Calculated properties

Neutral antisite aluminum on the boron sublattice (AlB) in monoclinic Ga2AlBAs4 (Cm) (48-atom cell, from the pure elements) was studied in HSE (remark: doubtful: it includes the strain energy of another functional's geometry), where its defect formation enthalpy ΔH_f equals -1.93 eV.
Ba2In3Ga4Sn (P-4m2) was studied in HISS, where its density of electronic states g(E) within roughly 0.4 eV on either side of the Fermi level equals 0.274 states/eV per atom.